Simulation summary

NH2NH adsorbed on Ru(0001) precovered with 5.9 Cl per nm², 1.02 nm² cell; rev-vdW-DF2; shortest interfacial N–Ru bond, adsorbate N to surface Ru 2.08 Å; longest nitrogen-hydrogen bond length in the adsorbate 1.04 Å; intramolecular N–N bond length of the adsorbed species 1.44 Å